First-principles data

Mg2PdAg (Fm-3m) / r2SCAN+rVV10 / calculated band gap: 0.0 eV
GaBP2 (R3m) / PBEsol+D3 / calculated band gap: 0.4 eV
Rb2PdHg2Cl8 (C2/m), [010]–[001] shear strain: +0.75% / PBEsol / calculated band gap: 1.8 eV
WPt2SSe5 (P3m1) / rVV10 / calculated band gap: 0.0 eV
Li2HfF6 (P-31m) / GW (G0W0 from HSE06) / calculated band gap: 12.5 eV
ordered Sc0.5In0.5N (C2/m) / r2SCAN / calculated band gap: 1.9 eV
ordered Zn0.5Hg0.5Te (P3m1) / M08-SO / calculated band gap: 2.2 eV
Ca2Au (Cmce), +1% strain applied along the [100] axis / rMS-RPBEl / calculated band gap: 0.0 eV
InGaAl4N3P3 (Cm), uniaxially strained by +3% along [100], zero transverse strain / r2SCAN0+SOC / calculated band gap: 1.7 eV
τ-MnAl (P4/mmm), -0.5% uniaxial strain along [100] / HISS / calculated band gap: 0.0 eV
TeS2 (C2) / GW (G0W0 from r2SCAN) / calculated band gap: 1.8 eV
Ni3Cu (I4/mmm) / LDA / calculated band gap: 0.0 eV
LaAuZnGa2 (I-4m2) / LAK / calculated band gap: 0.0 eV
CdZn5S4Se2 (P3m1), [11-20]–[1-100] shear strain: +1.12% / HSE06 / calculated band gap: 1.8 eV
wurtzite BeO, -2% equibiaxial strain in (10-10) / MN12-SX / calculated band gap: 9.9 eV; vs experimental value: unstrained BeO (P63mc): band gap = 10.4 eV
Mg2Cd2ZnS5 (Imm2) / M06-SX / calculated band gap: 3.2 eV